First-principles data

[TASK] interstitial Si near the interface of SiO2 on Si(001) (model 3), 2.3 Å into amorphous SiO2 from interface 1, bonded to 2 O + 2 Si at charge +2 and to 3 Si at charge -2 (remark: one site in one model; shallow levels aren't counted; includes a wider rearrangement of the stack; the defect moves or rebonds away from this site): stable charge across the gap of Si = 0.00 e
[rev-vdW-DF2] bare Ir(111), band of the in-plane vibration of H bonded to three Ir (the lower in wavenumber of 2 such; one mode per cell) at the reacting site before the step SiH3* → SiH2* + H* (earlier: SiH4 dissociates at its bond to H), 1.0 nm² cell (remark: not checked against measurements; one H had left the Si atom beforehand, which the equation doesn't show): infrared intensity (per cell, field normal to the surface) = 2.1 km/mol
[DD-PBE0] H interstitial in amorphous In-Ti-O (In:Ti = 5:1), structure 6, 155 atoms per cell, E_F = E_C, μ = ½E(H2) (remark: a learned potential made the glass; the activation energy is too high, to judge by measurements on In-Ga-Zn oxides): lowest formation energy plus long-range migration barrier (charge +1) = 0.50 eV
[DD-PBE0 on HSE06 geometries] monoclinic HfO2 (P21/c), Sn on Hf's site next to Y on Hf's site, charge 0, spin 1/2, about C1 symmetry, nucleus: O with 1 Sn at 2.01 Å, 1 Hf at 2.10 Å, 1 O at 2.23 Å and 1 Y at 2.39 Å, 2.23 Å from the atom with the most spin: isotropic ¹⁷O hyperfine coupling a = -39.4 MHz, axial ¹⁷O hyperfine coupling b (A∥ = a + 2b) = -58.2 MHz, quadrupole coupling eQVzz/h of ¹⁷O = 6.45 MHz, net spin on the atom (in its Voronoi cell) = 0.358 electrons